Computed values

formula; space group; system; method; cell volume per atom [Å³ per atom]
TaNb2MoS8; Pmm2, No. 25; +1% uniaxial strain along [100]; rev-vdW-DF2; 19.1